First-principles data

[v2-sregTM] UIr₂Ge₂ (space group I4/mmm, tetragonal), (001)-plane biaxial strain: +3% (remark: not the ground state): density of states within about 0.2 eV of the Fermi level = 1.078 states/eV per atom, spin polarisation near the Fermi level = 60.35 %, largest spin moment on one atom = 2.329 μB